First-principles data

## ScAlO3 perovskite (space group Pnma), (001) surface, ending in O over 2 O and Sc, from the bulk band edges
HSE06 results
valence band maximum below the vacuum level: 7.35 eV

## wurtzite GaN (space group P63mc), B on Ga's site next to interstitial Ga
r2SCAN results
(+/0) donor level above the valence band: 2.40 eV

## SrBi2O4 (space group No. 12), H_i defect, in the growth that favours it most
r²SCAN+rVV10 with HSE06 band edges results
formation energy ΔEf with the Fermi level at the center of the bandgap: -0.10 eV

## BaSrZn2O2Se2 (space group No. 156), Cr_Zn defect, site 1c at 2/3 1/3 0.77, in the growth that favours it most
r²SCAN with HSE06 band edges results
remark: further charges may be stable
formation energy ΔEf with the Fermi level at the center of the bandgap: 1.96 eV

## (21-31) Y3ZrO6 surface (space group No. 148), O termination above 2 O, from the bulk band edges
r2SCAN results
valence band maximum below the vacuum level: 2.72 eV

## wurtzite CdSe (space group No. 186), N_Se defect
HSE06 results
zero-phonon transition energy for electron capture by the q = 0 defect: 1.15 eV
relaxation energy E_rel (electron capture, initial charge 0): 1.80 eV
average phonon energy for electron capture in charge state 0: 10 meV
lower bound on the HR factor for electron capture at charge 0: 187.5
classical barrier for electron capture by multiphonon emission at a center of charge 0: 0.06 eV

## Ag₂SnGeS₄ (space group Pmn2₁, orthorhombic), Dy dopant on a Sn site, defect formation energy minimized over growth conditions
r²SCAN with HSE06 band edges results
remark: further charges may be stable
ΔEf(q = +1) with the Fermi energy at the VBM: 0.35 eV
ΔEf(q = -1) with the Fermi energy at the VBM: 3.06 eV

## BiCu3Se4 (space group I-42m), (110) surface, ending in BiCuSe2 over Se
r2SCAN results
work function φ: 4.93 eV